Pb4SnS5 (I4/mmm, tetragonal), at 4 GPa by SevenNet-0 (machine-learned potential) -> atomic volume 24.9 Å³ per atom
Li5NCl2 (R-3m, rhombohedral), at 12 GPa by DFT-PBE -> atomic volume 11.4 Å³ per atom